compound & case & functional & remark & total electron-impact ionization cross section at 50 eV [Å²] & total electron-impact ionization cross section at 70 eV [Å²] & total electron-impact ionization cross section at 100 eV [Å²] & total electron-impact ionization cross section at 200 eV [Å²] & total electron-impact ionization cross section at 500 eV [Å²] & total electron-impact ionization cross section at 1000 eV [Å²] \\
\hline
gaseous Rh(NO) & name: nitrosylrhodium & binary-encounter-Bethe (BEB) theory on Hartree-Fock orbitals with an ωB97M-V threshold & not checked against measurements; its ionization threshold is unsure; Hartree-Fock's electronic state may differ from DFT's & 8.66 & 9.25 & 9.24 & 7.75 & 4.79 & 2.97 \\
gaseous BaMe2 & name: dimethylbarium & binary-encounter-Bethe (BEB) theory on Hartree-Fock orbitals with an ωB97M-V threshold & not checked against measurements; too low, as an outer core shell is left out & 13.2 & 12.9 & 11.8 & 8.62 & 4.75 & 2.80 \\
gaseous GeH2(NMe3) & name: dihydrido(trimethylamine)germanium & binary-encounter-Bethe (BEB) theory on Hartree-Fock orbitals with an ωB97M-V threshold & not checked against measurements & 14.7 & 15.2 & 14.4 & 11.1 & 6.37 & 3.83 \\
gaseous Zr(OMe)2 & name: dimethoxozirconium & binary-encounter-Bethe (BEB) theory on Hartree-Fock orbitals with an ωB97M-V threshold & not checked against measurements; Hartree-Fock's electronic state may differ from DFT's; a ground state's spin is unsure; spin-contaminated & 13.6 & 14.2 & 13.8 & 11.0 & 6.56 & 4.00 \\
gaseous HfI(NMe2)2 & name: bis(dimethylamido)iodohafnium & binary-encounter-Bethe (BEB) theory on Hartree-Fock orbitals with an ωB97M-V threshold & not checked against measurements; Hartree-Fock's electronic state may differ from DFT's & 24.2 & 25.0 & 24.0 & 18.6 & 10.8 & 6.49 \\
gaseous Ir(thd)(CO) & name: carbonyl(2,2,6,6-tetramethyl-3,5-heptanedionato)iridium & binary-encounter-Bethe (BEB) theory on Hartree-Fock orbitals with an ωB97M-V threshold & not checked against measurements; Hartree-Fock's electronic state may differ from DFT's & 34.2 & 36.9 & 36.6 & 29.8 & 17.9 & 10.9 \\
gaseous Y(SH) & name: (sulfanyl)yttrium & binary-encounter-Bethe (BEB) theory on Hartree-Fock orbitals with an ωB97M-V threshold & not checked against measurements; Hartree-Fock's electronic state may differ from DFT's & 10.7 & 10.2 & 9.21 & 6.65 & 3.66 & 2.16 \\
gaseous MoCp2F & name: bis(cyclopentadienyl)fluoromolybdenum & binary-encounter-Bethe (BEB) theory on Hartree-Fock orbitals with an ωB97M-V threshold & not checked against measurements; its ionization threshold is unsure; Hartree-Fock's electronic state may differ from DFT's & 25.1 & 26.8 & 26.4 & 21.3 & 12.7 & 7.75 \\
gaseous CoCp(CO) & name: carbonyl(cyclopentadienyl)cobalt & binary-encounter-Bethe (BEB) theory on Hartree-Fock orbitals with an ωB97M-V threshold & not checked against measurements; Hartree-Fock's electronic state may differ from DFT's & 14.0 & 15.3 & 15.3 & 12.9 & 7.97 & 4.97 \\
gaseous Rh(allyl)(CO)2 & name: (allyl)dicarbonylrhodium & binary-encounter-Bethe (BEB) theory on Hartree-Fock orbitals with an ωB97M-V threshold & not checked against measurements; Hartree-Fock's electronic state may differ from DFT's & 16.9 & 18.2 & 18.1 & 15.0 & 9.08 & 5.59 \\
gaseous Ca(O2CH) & name: (formato)calcium & binary-encounter-Bethe (BEB) theory on Hartree-Fock orbitals with an ωB97M-V threshold & not checked against measurements & 8.19 & 8.26 & 7.84 & 6.16 & 3.64 & 2.22 \\
gaseous Ir(acac)(CO) & name: (acetylacetonato)(carbonyl)iridium & binary-encounter-Bethe (BEB) theory on Hartree-Fock orbitals with an ωB97M-V threshold & not checked against measurements; Hartree-Fock's electronic state may differ from DFT's & 20.6 & 22.3 & 22.2 & 18.3 & 11.1 & 6.83 \\
gaseous Sn(O2CH) & name: (formato)tin & binary-encounter-Bethe (BEB) theory on Hartree-Fock orbitals with an ωB97M-V threshold & not checked against measurements & 8.05 & 8.40 & 8.14 & 6.50 & 3.87 & 2.36 \\
gaseous Pt(cod) & name: (1,5-cyclooctadiene)platinum & binary-encounter-Bethe (BEB) theory on Hartree-Fock orbitals with an ωB97M-V threshold & not checked against measurements; Hartree-Fock's electronic state may differ from DFT's & 25.7 & 27.0 & 26.2 & 20.8 & 12.2 & 7.40 \\
gaseous Ru(PhEt)(chd) & name: (1,3-cyclohexadiene)(ethylbenzene)ruthenium & binary-encounter-Bethe (BEB) theory on Hartree-Fock orbitals with an ωB97M-V threshold & not checked against measurements; Hartree-Fock's electronic state may differ from DFT's & 36.1 & 38.2 & 37.2 & 29.6 & 17.4 & 10.5 \\
gaseous Sc(OMe) & name: methoxoscandium & binary-encounter-Bethe (BEB) theory on Hartree-Fock orbitals with an ωB97M-V threshold & not checked against measurements; its ionization threshold is unsure; Hartree-Fock's electronic state may differ from DFT's & 9.41 & 9.44 & 8.90 & 6.90 & 4.02 & 2.44 \\
gaseous TaH3 & name: tantalum trihydride & binary-encounter-Bethe (BEB) theory on Hartree-Fock orbitals with an ωB97M-V threshold & not checked against measurements; Hartree-Fock's electronic state may differ from DFT's & 7.24 & 7.20 & 6.70 & 5.04 & 2.85 & 1.71 \\
gaseous B(OMe)2 & name: dimethoxoboron & binary-encounter-Bethe (BEB) theory on Hartree-Fock orbitals with an ωB97M-V threshold & not checked against measurements & 9.01 & 9.90 & 9.93 & 8.22 & 4.98 & 3.06 \\
gaseous GaMe(SiMe3) & name: methyl(trimethylsilyl)gallium & binary-encounter-Bethe (BEB) theory on Hartree-Fock orbitals with an ωB97M-V threshold & not checked against measurements & 18.1 & 18.8 & 17.9 & 14.0 & 8.19 & 5.01 \\
gaseous IrCp(N2) & name: (cyclopentadienyl)(dinitrogen)iridium & binary-encounter-Bethe (BEB) theory on Hartree-Fock orbitals with an ωB97M-V threshold & not checked against measurements; Hartree-Fock's electronic state may differ from DFT's & 18.5 & 19.6 & 19.2 & 15.4 & 9.18 & 5.60 \\
gaseous Mo(O)EtCl & name: chloro(ethyl)oxomolybdenum & binary-encounter-Bethe (BEB) theory on Hartree-Fock orbitals with an ωB97M-V threshold & not checked against measurements; Hartree-Fock's electronic state may differ from DFT's; a ground state's spin is unsure & 13.4 & 14.3 & 14.1 & 11.3 & 6.73 & 4.10 \\
gaseous Ir(NH3) & name: ammineiridium & binary-encounter-Bethe (BEB) theory on Hartree-Fock orbitals with an ωB97M-V threshold & not checked against measurements; Hartree-Fock's electronic state may differ from DFT's & 10.7 & 10.9 & 10.4 & 8.12 & 4.77 & 2.89 \\
gaseous Ge(SiH3)3 & name: tris(silyl)germanium & binary-encounter-Bethe (BEB) theory on Hartree-Fock orbitals with an ωB97M-V threshold & not checked against measurements & 17.0 & 16.8 & 15.4 & 11.2 & 6.13 & 3.61 \\
gaseous Nb(OH)3 & name: trihydroxoniobium & binary-encounter-Bethe (BEB) theory on Hartree-Fock orbitals with an ωB97M-V threshold & not checked against measurements; Hartree-Fock's electronic state may differ from DFT's; a ground state's spin is unsure & 9.83 & 10.6 & 10.5 & 8.76 & 5.36 & 3.30 \\
gaseous Ir(allyl) & name: (allyl)iridium & binary-encounter-Bethe (BEB) theory on Hartree-Fock orbitals with an ωB97M-V threshold & not checked against measurements; Hartree-Fock's electronic state may differ from DFT's & 15.4 & 15.8 & 15.2 & 11.9 & 6.97 & 4.21 \\
gaseous ZrCl2(NMe2) & name: dichloro(dimethylamido)zirconium & binary-encounter-Bethe (BEB) theory on Hartree-Fock orbitals with an ωB97M-V threshold & not checked against measurements; Hartree-Fock's electronic state may differ from DFT's & 17.0 & 17.9 & 17.4 & 13.7 & 7.96 & 4.81 \\
gaseous NbMe2 & name: dimethylniobium & binary-encounter-Bethe (BEB) theory on Hartree-Fock orbitals with an ωB97M-V threshold & not checked against measurements; Hartree-Fock's electronic state may differ from DFT's & 12.0 & 12.3 & 11.7 & 9.00 & 5.19 & 3.12 \\
gaseous V(NH2)2 & name: diamidovanadium & binary-encounter-Bethe (BEB) theory on Hartree-Fock orbitals with an ωB97M-V threshold & not checked against measurements; Hartree-Fock's electronic state may differ from DFT's & 8.75 & 9.30 & 9.18 & 7.53 & 4.57 & 2.81 \\
gaseous NbBr4 & name: niobium tetrabromide & binary-encounter-Bethe (BEB) theory on Hartree-Fock orbitals with an ωB97M-V threshold & not checked against measurements; its ionization threshold is unsure; Hartree-Fock's electronic state may differ from DFT's & 18.4 & 18.8 & 17.8 & 13.5 & 7.69 & 4.60 \\
gaseous SiMe2(OEt) & name: ethoxodimethylsilicon & binary-encounter-Bethe (BEB) theory on Hartree-Fock orbitals with an ωB97M-V threshold & not checked against measurements & 14.9 & 15.8 & 15.4 & 12.2 & 7.13 & 4.32 \\
gaseous W(CO)5(N2) & name: pentacarbonyl(dinitrogen)tungsten & binary-encounter-Bethe (BEB) theory on Hartree-Fock orbitals with an ωB97M-V threshold & not checked against measurements; its ionization threshold is unsure; Hartree-Fock's electronic state may differ from DFT's & 18.2 & 20.2 & 20.5 & 17.4 & 10.8 & 6.69 \\
gaseous InMeCl & name: chloro(methyl)indium & binary-encounter-Bethe (BEB) theory on Hartree-Fock orbitals with an ωB97M-V threshold & not checked against measurements & 9.99 & 10.4 & 10.0 & 7.99 & 4.77 & 2.93 \\